Calculated properties

YAgZrS4 (space group Imma)
functional: HISS
computed electronic band gap: 1.9 eV

tetragonal Rb₂GaF₅ (space group P4/mmm)
functional: HSE06
volume per atom: 19 Å³/atom

trigonal HfZrSnSe₆ (space group P312)
functional: HSE06+D3(BJ)
formation energy: -1.1 eV atom⁻¹

NaLi4NBr2 (space group R-3m)
functional: LDA
mh* (harmonic average over directions): 1.038 m_e

CdPb2S3 (space group Immm), +1.6% biaxial strain in the (001) plane
functional: HSE06
computed electronic band gap: 1.2 eV

cubic ScCuPb (space group F4̄3m)
functional: r²SCAN
frequency of the lowest Γ-point optical mode (negative values denote imaginary frequencies): 159.5 cm^-1

trigonal ZrMo₃S₅Te₃ (space group P3m1)
functional: rVV10
magnetic moment per atom: 0.0 Bohr magnetons per atom

rhombohedral LaF₂Cl (space group R3̄m)
functional: PBEsol+D3
computed smallest direct gap: 4.562 eV

orthorhombic La₂ZrTaGe₂ (space group Immm)
functional: HSE06
remark: without LO-TO splitting
highest phonon wavenumber at q = 0 (without LO–TO splitting): 209 cm^-1

Ba2MgV2O8 (space group R-3m)
functional: AK13
average electron effective mass: 2.83 m_e

trigonal ordered Ge₀.₃₇₅Si₀.₆₂₅C (space group P3m1)
functional: rev-vdW-DF2
computed electronic band gap: 1.5 eV

ε-TiO, biaxially strained by -2.4% in the (101̄0) plane
functional: MGGAC
electronic density of states near the Fermi level (within about 0.2 eV): 0.088 states/eV per atom